With DFT (PBEsol), we obtain for Gd-doped polar orthorhombic HfO₂ (Pca2₁) with Gd on 6.25% of cation sites and charge-compensating vacancies on 1.56% of O sites ((111) layer under equibiaxial strain of +1%, one Hf₃₀Gd₂O₆₃ special quasi-random cell, domain-wall-free polarization reversal through the tetragonal phase) (remark: not checked against measurements) a barrier height for polarization switching of 61.1 meV per formula unit, an energy of the polarization-reversed state with respect to the starting state, for a fixed dopant arrangement of 18.5 meV per formula unit and a P_s along c (ΔP/2) of 47.2 μC/cm2. Calculations on Mg-doped polar orthorhombic HfO₂ (Pca2₁) with Mg on 6.25% of cation sites and charge-compensating vacancies on 3.12% of O sites (film orientation (111), biaxial strain -2%, one Hf₃₀Mg₂O₆₂ SQS, switching path: uniform, via Pbcm, oxygen through the cation planes) with DFT (LDA) (remark: not checked against measurements) yield a barrier height for polarization switching of 149.1 meV per formula unit, an energy of the polarization-reversed state with respect to the starting state, for a fixed dopant arrangement of 10.1 meV per formula unit and a P_s along c (ΔP/2) of 68.6 μC/cm2. With DFT (PBEsol), we obtain for wurtzite GaN containing 4.17 at.% chromium relative to total cations (no applied stress, one quasirandom Ga₄₆Cr₂N₄₈ supercell, single-domain homogeneous reversal by way of the h-BN-type structure) (remark: not checked against measurements) a barrier height for polarization switching of 428.5 meV per formula unit and an energy of the polarization-reversed state with respect to the starting state, for a fixed dopant arrangement of 0.0 meV per formula unit. Calculations on wurtzite-type Al₀.₆₇Sc₀.₃₃N with zinc substituted on 2.08% and hafnium on 2.08% of the cation sites (no applied stress, one quasirandom Al₃₀Sc₁₆HfZnN₄₈ supercell, single-domain homogeneous reversal by way of the h-BN-type structure) with HSE06 on r2SCAN+rVV10 geometries (remark: not checked against measurements) yield a barrier height for polarization switching of 71.3 meV per formula unit. Calculations on HfO₂ in the polar orthorhombic Pca2_1 structure with S substituted on 3.12% of the anion sites (mechanically free, Hf₃₂O₆₂S₂ cell, homogeneous polarization reversal along the pathway through the tetragonal polymorph) with DFT (PBEsol) (remark: not checked against measurements; the tetragonal structure is distorted) yield a barrier height for polarization switching of 98.2 meV per formula unit, an energy of the polarization-reversed state with respect to the starting state, for a fixed dopant arrangement of 0.0 meV per formula unit and a P_s along c (ΔP/2) of 59.5 μC/cm2. With HSE06 on r2SCAN+rVV10 geometries, we obtain for wurtzite AlN with Hf on 6.25% of the cation sites and compensating vacancies on 2.08% of the cation sites ((0001) film at +2% biaxial strain, one quasi-random Al44Hf3N48 cell, lowest unconstrained path found for polarization reversal in 48 formula units) (remark: not checked against measurements) a barrier height for polarization switching of 67.6 meV per formula unit. With r2SCAN+rVV10, we obtain for polar o-HfO₂ co-doped on the cation sublattice with La (6.25%) and Nb (6.25%) ((001) thin film, 0% epitaxial strain, one Hf₂₈La₂Nb₂O₆₄ SQS supercell, lowest unconstrained path found for ferroelectric switching of 32 f.u.) (remark: not checked against measurements) a barrier height for polarization switching of 40.1 meV per formula unit. Calculations on Lu-doped polar orthorhombic HfO₂ (Pca2₁) with Lu on 6.25% of cation sites and charge-compensating vacancies on 1.56% of O sites ((111) layer under equibiaxial strain of 0%, one Hf₃₀Lu₂O₆₃ special quasi-random cell, domain-wall-free polarization reversal through the tetragonal phase) with DFT (r2SCAN) (remark: not checked against measurements) yield a barrier height for polarization switching of 68.4 meV per formula unit, an energy of the polarization-reversed state with respect to the starting state, for a fixed dopant arrangement of 11.3 meV per formula unit and a P_s along c (ΔP/2) of 48.0 μC/cm2. Calculations on Ti-alloyed polar Pca2₁ ZrO₂ with Ti on 12.5% of cation sites ((111) layer under equibiaxial strain of -2%, one Zr₂₈Ti₄O₆₄ special quasi-random cell, domain-wall-free polarization reversal through the tetragonal phase) with DFT (PBEsol) (remark: not checked against measurements; the tetragonal structure is distorted) yield a barrier height for polarization switching of 28.5 meV per formula unit, an energy of the polarization-reversed state with respect to the starting state, for a fixed dopant arrangement of -2.3 meV per formula unit and a P_s along c (ΔP/2) of 59.3 μC/cm2. With DFT (PBEsol), we obtain for orthorhombic Pca2₁ ZrO₂ ((101)-oriented film under +2% epitaxial (biaxial) strain, coherent polarization switching through the tetragonal phase) (remark: not checked against measurements) a barrier height for polarization switching of 26.1 meV per formula unit and a P_s along c (ΔP/2) of 48.3 μC/cm2. With DFT (r2SCAN), we obtain for polar o-Hf₀.₅Zr₀.₅O₂ co-doped on the cation sublattice with Sc (3.12%) and P (3.12%) (stress-free cell, one SQS of composition Hf₁₅Zr₁₅ScPO₆₄, uniform +P to -P reversal, polar ↔ spacer layers) (remark: not checked against measurements; the band's highest image may be no saddle) a barrier height for polarization switching of 64.9 meV per formula unit. Calculations on wurtzite BeO with Zn on 41.7% of the cation sites (stress-free, one quasi-random Be28Zn20O48 cell, uniform polarization reversal through the layered hexagonal structure) with DFT (PBEsol) (remark: not checked against measurements) yield a barrier height for polarization switching of 248.7 meV per formula unit and an energy of the polarization-reversed state with respect to the starting state, for a fixed dopant arrangement of 0.3 meV per formula unit. With r2SCAN+rVV10, we obtain for polar orthorhombic (Pca21) Hf0.5Zr0.5O2 with Al on 6.25% of the cation sites, Gd on 6.25% of the cation sites and compensating vacancies on 3.12% of the O sites (stress-free, one quasi-random Hf14Zr14Al2Gd2O62 cell, uniform polarization reversal with oxygen crossing the cation planes, through Pbcm) (remark: not checked against measurements) a barrier height for polarization switching of 148.7 meV per formula unit, an energy of the polarization-reversed state with respect to the starting state, for a fixed dopant arrangement of 7.0 meV per formula unit and a P_s along c (ΔP/2) of 78.1 μC/cm2. With r2SCAN+rVV10, we obtain for wurtzite Al₀.₆₇Sc₀.₃₃N containing 16.7 at.% yttrium relative to total cations ((0001) epitaxial film, biaxial strain of -2%, alloy modelled by one Al₂₄Sc₁₆Y₈N₄₈ SQS, spatially uniform P reversal passing through hexagonal BN-like layers) (remark: not checked against measurements) a barrier height for polarization switching of 276.5 meV per formula unit and an energy of the polarization-reversed state with respect to the starting state, for a fixed dopant arrangement of -0.9 meV per formula unit. Calculations on Hf₀.₅Zr₀.₅O₂ in the polar orthorhombic Pca2_1 structure with Se substituted on 1.56% of the anion sites (stress-free cell, one SQS of composition Hf₁₆Zr₁₆O₆₃Se, uniform +P to -P reversal, polar ↔ spacer layers) with DFT (PBEsol) (remark: not checked against measurements; another path to the same state is lower) yield a barrier height for polarization switching of 84.8 meV per formula unit. With DFT (LDA), we obtain for polar orthorhombic (Pca21) HfO2 with Y on 12.5% of the cation sites and compensating vacancies on 3.12% of the O sites, with the dopants clustered on neighbouring sites (stress-free, Hf28Y4O62 cell, uniform polarization reversal with the polar and spacer layers swapping roles) (remark: not checked against measurements) a barrier height for polarization switching of 56.6 meV per formula unit, an energy of the polarization-reversed state with respect to the starting state, for a fixed dopant arrangement of 48.9 meV per formula unit and a P_s along c (ΔP/2) of 43.9 μC/cm2.